DFT results

Q: What does PBE0 give for the (N$_{\mathrm{O}}$ + V$_{\mathrm{Ga}}$) complex in beta-gallium(III) oxide (space group No. 12) (remark: N_O–v_Ga can rearrange into a lower defect; v_Ga(+1) can rearrange into a lower defect; the host may rearrange around v_Ga(+1); v_Ga can rearrange into a lower defect)?
A: The binding energy (isolated defects minus complex) for N$_{\mathrm{O}}^{3+}$ + V$_{\mathrm{Ga}}^{1+}$ ⇌ (N$_{\mathrm{O}}$–V$_{\mathrm{Ga}}$)$^{4+}$ is 6.85 eV and the binding energy (isolated defects minus complex) for N$_{\mathrm{O}}^{2+}$ + V$_{\mathrm{Ga}}^{1+}$ ⇌ (N$_{\mathrm{O}}$–V$_{\mathrm{Ga}}$)$^{3+}$ is 5.99 eV.

Q: What does DFT-r2SCAN give for the (C$_{\mathrm{Si}}$ + Ge$_{\mathrm{Si}}$) complex in 4H-silicon carbide (space group No. 186)?
A: The binding energy (isolated defects minus complex) for C$_{\mathrm{Si}}^{0}$ + Ge$_{\mathrm{Si}}^{0}$ ⇌ (C$_{\mathrm{Si}}$–Ge$_{\mathrm{Si}}$)$^{0}$ is 0.09 eV.